Computed values

According to r2SCAN+rVV10, a neutral S atom on Ge's site in chlorine-terminated Ge(001)-2×1 surface (lateral cell area of 1.28 nm²) has a ⟨d(S–host)⟩ for S in atomic layer 2 of 2.38 angstrom, an average S–host bond length, fourth atomic layer, beneath a dimer row of 2.50 angstrom, a mean bond length ⟨d(S–host)⟩ for S at a site in the 6th atomic layer of 2.52 angstrom, a mean bond length of S to its host neighbors in the ninth layer of 2.53 angstrom and a mean S–host bond length in the top atomic layer, without that site's Cl of 2.40 angstrom.
At the r2SCAN+rVV10 level, a neutral S atom on Si's site in clean Si(001)-2×1, strained by +3.0% in its plane (2.51 nm² cell) (remark: a bare dimer is flat rather than buckled in some state; its electronic state is in doubt; on this stretched face a flat dimer may be lower; the reference's carrier lies at the surface, so it depends on that one's depth) shows a mean nearest-neighbour S–host distance in the fourth atomic layer, between dimer rows of 2.51 angstrom and a mean bond length ⟨d(S–host)⟩ for S at a site in the 6th atomic layer of 2.48 angstrom.
According to r2SCAN+rVV10, a neutral S atom on C's site in H-covered C(110) diamond (lateral cell area of 1.07 nm²) (remark: a carrier lies partly on the slab's underside; the reference's carrier lies at the surface, so it depends on that one's depth) has an average bond length between S in the outermost atomic layer and its host neighbors of 1.86 angstrom.